Simulation summary

rhombohedral YOF (space group R-3m), S on O's site, in the growth that favours it most, with chemical potentials relative to the elements of -4.06 eV for S and -6.29 eV for O by r2SCAN with HSE06 band edges (remark: an unsure finite-size correction; not checked against measurements) → formation energy with Fermi level at valence band top (charge +6) -6.50 eV, formation energy with Fermi level at valence band top (charge +5) -4.45 eV, formation energy with Fermi level at valence band top (charge +4) -3.88 eV, formation energy with Fermi level at valence band top (charge +3) -2.00 eV
beta-silicon nitride, point defect H_N, N(2c) site on the C_3 axis, q = +2, no phonon–carrier scattering, n_def = 1×10²⁰ cm⁻³, T = 300 K, BTE-RTA by PBEsol (partly with r2SCAN force constants) + T-matrix and Boltzmann transport (remark: the same calculation in r2SCAN missed its lab check on dopants that give free carriers; the defect's scattering is probably a little low; this method makes the pure crystal's conductivity far too high; rough, as a distortion around the defect is nearly unstable) → phonon frequency (below which 50% of the heat is carried) 3.3 THz, phonon mean free path (below which 50% of the heat is carried) 180 nm
freestanding (110)-oriented tetragonal Hf0.5Zr0.5O2 (P42/nmc) thin film with a thickness of 6 cation layers, planes indexed in a 3.6 × 3.6 × 5.2 Å lattice, alternating hafnium and zirconium planes, NH replacing oxygen at 2 site(s) per 26 Å² on each face by r2SCAN+rVV10 (remark: not checked against measurements; it may have no barrier to the lower form; only metastable) → surface energy (mean of both faces, relative to the crystal and free NH3 and H2O at 0 K) 3.3 J/m², energy relative to the bulk monoclinic (P21/c) phase and free NH3 and H2O at 0 K 987.1 meV per cation, energy change from the bare film (per O replaced by NH, taking up NH3 and giving off H2O, negative if favorable) 0.882 eV, energy above the lowest structure found for this film 77 meV per cation
wurtzite Al0.75Sc0.25N with O on 12.5% of the anion sites and compensating vacancies on 4.17% of the cation sites, stress-free, one quasi-random Al34Sc12N42O6 cell by r2SCAN+rVV10 (remark: this method missed its lab check) → optical permittivity perpendicular to c 4.55, optical permittivity along c 4.69
gas-phase dissociation GeH2(SMe2) → GeH2 + Me2S by B2GP-PLYP-D3(BJ)//ωB97X-D3(BJ) (remark: not checked against measurements) → bond dissociation energy at 0 K 1.03 eV
Br-doped SnO2 (P42/mnm, 2.08% of O sites substituted, 1.1×10²¹ cm⁻³), periodic array of neutral dopants, at the undoped r2SCAN lattice, site symmetry m, no spin-orbit coupling by HSE06 on r2SCAN geometries (remark: this method missed its lab check; another form is close in energy, and other methods may prefer it) → Fermi level above the valence band edge 4.075 eV, rise of the absorption edge 1.440 eV, optical effective mass of the electrons 0.378 m_e, unscreened plasma energy 2.05 eV
Ru (space group P63/mmc), O migration by the interstitial mechanism, at the highest saddle for diffusion in three dimensions, O next to 3 Ru by r2SCAN → Bader charge of O -0.98 e, Bader volume of O 7.1 Å³
amorphous Al2O3 with 7.2 OH/nm², reaction O-H* + MoO2Cl2 → O-MoO2Cl* + HCl at a full inhibitor layer of butylamine (bound by BuNH2 + OH* → C4H10N* + H2O; 3.6 per nm²), less one molecule per cell,, cell footprint 1.11 nm² by r2SCAN+rVV10 (remark: not checked against measurements; one patch of a glass that a learned potential made; the slab has a lower form) → reaction energy (from the separated reactants to the adsorbed products) -1.16 eV
α-cristobalite SiO2(101) with 4.9 single silanols per nm², etch step (*O)3TiF + H2O(g) → (*O)2TiF(OH)···*OH (H2O adding across the Ti-O back bond; Ti in place of the reacting Si atom), 1.63 nm² cell by transition-state theory on HSE06-D3(BJ)//r2SCAN+rVV10 (remark: r2SCAN+rVV10 missed its lab check on barriers) → log10 of the rate of crossing the barrier in s⁻¹ (from the gas at 1 Torr, per free site, 25 °C) 0.6, log10 of the rate of crossing the barrier in s⁻¹ (from the gas at 1 Torr, per free site, 250 °C) 1.2, log10 of the rate of crossing the barrier in s⁻¹ (from the gas at 1 Torr, per free site, 600 °C) 1.7, log10 of the rate constant of crossing the barrier in s⁻¹ (from the adsorbed state, 25 °C) 3.2, log10 of the rate constant of crossing the barrier in s⁻¹ (from the adsorbed state, 250 °C) 7.4, log10 of the rate constant of crossing the barrier in s⁻¹ (from the adsorbed state, 600 °C) 9.7
the reaction CH3CH2NHCH3* → CH3CHNHCH3* + H* on Ir(111) by RPBE//rev-vdW-DF2 → activation barrier from the adsorbed reactant 0.81 eV, energy of the transition state relative to the gas-phase reactant 0.44 eV
gaseous PF5, name: phosphorus pentafluoride by ωB97M-V without VV10//ωB97X-D3(BJ) → dipole moment 0.00 D, mean static electronic polarizability 3.94 Å³
oxygen vacancy (V_O) close to the interface between amorphous HfO2 and amorphous Al2O3, layer: amorphous HfO2, distance from interface 2: 4.1 Å, bonded atoms: 3 Hf by HSE06 (remark: one site in one model; a lower structure may be missing; this method missed its lab check) → effective correlation energy U (charge +1) 0.03 eV
clean Co(0001), S atom (in C2H5S; bonded to C, and to 3 Co of the surface) of reacted EtSH (split into C2H5S (on Co) and H (on Co)), coverage = 1.19/nm2 by r2SCAN ΔSCF on r2SCAN+rVV10 geometries (remark: not checked against measurements; other products may be lower) → core-level S 2p3/2 binding-energy shift (relative to S bonded to H and C in gaseous EtSH, after adding the adsorbate-free surface's work function) -1.99 eV, initial-state part of the S 2p3/2 shift (relative to S bonded to H and C in gaseous EtSH, after adding the adsorbate-free surface's work function) 1.78 eV, final-state (screening) part of the S 2p3/2 shift (relative to S bonded to H and C in gaseous EtSH, after adding the adsorbate-free surface's work function) -3.77 eV
amorphous InGaZnO4 (a-InGaZnO4), O atom (bonded to 2 In and 2 Zn; 3.12 Å from the defect) at interstitial H (charge -1; as H on metal; nearest metals In at 1.8 Å, Zn at 2.0 Å, Ga at 2.9 Å, Ga at 3.0 Å and Ga at 3.2 Å) by HSE06 on r2SCAN geometries (remark: such values missed their lab check; a learned potential made the glass; usually not the lowest form at this charge; includes a lasting rearrangement of the glass) → quadrupole coupling C_Q of ¹⁷O 1.37 MHz
Cu2O(100) with 5.6×10¹⁴ cm⁻² bridging OH (copper native oxide model), reaction [C4H9O3P]H* + MoCl5 → [C4H9O3P]MoCl4* + HCl at a full inhibitor layer of butylphosphonic acid (bound by BuPO3H2 + OH* → PC4H10O3* + H2O; 5.6 per nm²), cell footprint 1.43 nm² by optB88-vdW//r2SCAN+rVV10 (remark: not checked against measurements; from a constrained structure, not a true saddle; the adsorbed precursor is ionized, so this holds only at about one per cell) → activation barrier (from the adsorbed state) 5.23 eV
the gas-phase reaction HCOOH → H2O + CO by PBE0-D3(BJ) (remark: the same calculation in ωB97M-V missed its lab check on main-group barriers) → activation enthalpy at 298 K (one step) 286.3 kJ/mol, activation entropy at 298 K and 1 bar (one step) 18 J/(mol K)
amorphous phase of In-Ga-Zn-O with 3:1:1 cation stoichiometry, O atom (bonded to 1 In and 2 Ga; 3.09 Å from the defect) at interstitial H (charge -1; as a hydroxyl; nearest metals Ga at 2.5 Å, In at 2.7 Å, In at 3.0 Å, In at 3.0 Å and In at 3.3 Å) by r2SCAN (remark: not checked against measurements; a learned potential made the glass; it may ionize in a larger cell; metals trap two of the electrons, and in HSE06 such forms are almost never as stable as charge +1; includes a lasting rearrangement of the glass; without the cell's charged background, about 0.2 eV higher per unit of positive charge; with the core hole its sign may differ) → initial-state O 1s binding-energy shift (relative to its element's mean in the defect-free film) 0.21 eV, initial-state O 1s binding-energy shift (relative to the same atom without the defect) -0.31 eV
monoclinic (P21/c) Hf0.5Zr0.5O2 with Sc on 3.12% of the cation sites and Ta on 3.12% of the cation sites, stress-free, one quasi-random Hf15Zr15ScTaO64 cell by r2SCAN+rVV10 (remark: not checked against measurements) → energy relative to the polar Pca21 phase -39.5 meV per formula unit
gas-phase dissociative electron attachment e⁻ + SiH2(OMe2) → SiH(OMe2)⁻ (as loosely held pieces) + H by B2GP-PLYP-D3(BJ)//ωB97X-D3(BJ) (remark: not checked against measurements) → thermochemical threshold energy at 0 K 2.65 eV
CH3CHO/Rh(111) adsorption system by detailed balance with unit sticking on r2SCAN+rVV10//rev-vdW-DF2 (remark: the same calculation in rev-vdW-DF2 missed its lab check on binding energies; some starts fell apart, so it may be short-lived; the slab's lower magnetic state isn't used) → log10 of the desorption rate constant in s⁻¹ (200 °C) 4.9, log10 of the desorption rate constant in s⁻¹ (300 °C) 7.1, log10 of the desorption rate constant in s⁻¹ (400 °C) 8.7
non-crystalline SrTiO3, reaction Sr-O + H2O → Sr-OH + H-O of one molecule with one Sr-O bond, at one 2.41 Å bond picked for a low product, with the attacked Sr bonded to 7 O, and the leaving O to 1 Ti and 3 Sr at angles of 98°, 112° and 116° to the bond by PBE0-D3(BJ) on r2SCAN+rVV10 geometries (remark: a learned potential made the glass) → computed gap of the cell at Γ (before the molecule comes) 5.65 eV, computed gap of the cell at Γ (with the molecule beside it, before it reacts) 5.62 eV
freestanding (001)-oriented tetragonal HfO2 (P42/nmc) thin film with a thickness of 8 cation layers, planes indexed in a 3.6 Å × 3.6 Å × 5.2 Å cell, no surface passivation, after in-plane cell relaxation, using pre-relaxation areas by r2SCAN+rVV10 (remark: not checked against measurements; the film left that phase as it relaxed, and what it became depends on the search) → effective coordination number in cation layer 1 (counted from the surface, mean of both faces) 5.2, effective coordination number in cation layer 2 (counted from the surface, mean of both faces) 6.3, effective coordination number in cation layer 3 (counted from the surface, mean of both faces) 6.7, effective coordination number in cation layer 4 (counted from the surface, mean of both faces) 6.7
reaction Ni(CH2CHCH2)Cp(g) + SiH2Cl2(g) → NiSi(s) + 8/5 CpH(g) + 1/5 H2(g) + 2 HCl(g) by RPBE//rev-vdW-DF2 (remark: this method missed its lab check, putting depositions too far uphill) → electronic reaction energy 0.26 eV, reaction free energy with each gas at 1 bar (200 °C) -0.90 eV, reaction free energy with each gas at 1 bar (300 °C) -1.12 eV, reaction free energy with each gas at 1 bar (400 °C) -1.34 eV
reaction Mo(Cp)* + O* → Mo(cyclo[CCHCHCHCH])* + OH* on Mo(321) by harmonic transition-state theory on optB88-vdW//rev-vdW-DF2 (remark: the same calculation in rev-vdW-DF2 missed its lab check on barriers) → log10 of the forward rate constant in s⁻¹ (200 °C, per site at unit coverages) 0.8, log10 of the forward rate constant in s⁻¹ (300 °C, per site at unit coverages) 2.9, log10 of the forward rate constant in s⁻¹ (400 °C, per site at unit coverages) 4.5, log10 of the backward rate constant in s⁻¹ (300 °C, per site at unit coverages) 4.5